When Cu2CN2 (I4/mmm) (-1.5% (100) biaxial strain) is calculated with vdW-DF-cx, the strain-induced change in total energy is 1.502 meV per atom and the mean biaxial stress (tension positive) is -1.621 GPa. We ran PET-OMat-S (machine-learned potential) on PdCo3 (R-3m) (-1.5% (0001) biaxial strain) and found that its strain-induced change in total energy is 7.470 meV per atom and its mean biaxial stress (tension positive) is -6.764 GPa. When zinc monoxide (F-43m) (+2% (111) biaxial strain, out-of-plane dimension fixed) is calculated with PET-MAD-S 1.6 (machine-learned potential), the strain-induced change in total energy is 9.472 meV per atom and the mean biaxial stress (tension positive) is 6.278 GPa. When NbTaP2 (P-6m2) (-3% [1-100] uniaxial strain, lateral dimensions fixed) is calculated with PET-OMAD-S (machine-learned potential), the strain-induced change in total energy is 11.67 meV per atom and the uniaxial stress (+ tensile, − compressive) is -8.304 GPa. When GeSi2O6 (C2) (+1% strain applied along the [001] axis) is calculated with PBE, the strain-induced change in total energy is 0.365 meV per atom and the uniaxial stress (+ tensile, − compressive) is 0.862 GPa. When lanthanum yttriate (P3m1) (+3% strain applied along the [11-20] axis) is calculated with PBEsol, the strain-induced change in total energy is 2.700 meV per atom and the uniaxial stress (+ tensile, − compressive) is 2.227 GPa. We ran PET-OMat-S (machine-learned potential) on Ti2TaNbRu4 (P4/mmm) (+2% (001) biaxial strain, out-of-plane dimension fixed) and found that its strain-induced change in total energy is 17.40 meV per atom and its mean biaxial stress (tension positive) is 8.709 GPa. When Ge5Si2C3 (R3m) (+1.2% shear, axes [0001] and [11-20]) is calculated with PET-OMat-S (machine-learned potential), the strain-induced change in total energy is 0.337 meV per atom and the shear stress is 0.618 GPa.